Computed values

| compound | space group | system | method | remark | magnetization M [μB per atom] |
|---|---|---|---|---|---|
| Fe2LuB2 | I4/mmm | - | GGA-PBEsol | - | 0.55 |
| RuNbO4 | Cmmm | +2.25% shear strain between [001] and [010] | r²SCAN | - | 0.21 |
| NiCo2MnC2 | C222 | - | GGA-PBE | - | 0.28 |
| CoMnS | F-43m | - | BLYP | - | 1.33 |
| VHfSe2Te2 | - | two-dimensional structure | GGA-PBEsol | - | 0.23 |
| Mn2Y2BaO7 | I4/mmm | - | PBE+U | - | 0.67 |
| Ni3Co2Fe | P2/m | (001) in-plane biaxial strain of +0.5% | DFT-LDA | - | 1.25 |
| cubic double perovskite Pb2CoTeO6 | - | (001) in-plane biaxial strain of +3% | GGA-PBEsol | not the ground state | 0.30 |
| NiCo2FeB4 | Pm | - | DFT-LDA | - | 0.00 |
| VWS4 | P-3m1 | - | optB86b-vdW | - | 0.12 |
| Fe8NbHf3 | P3m1 | +0.8% uniaxial strain parallel to [0001] | LAK | - | 1.30 |
| GdOs2Pd2B4 | P42 | - | PBE+U | - | 0.79 |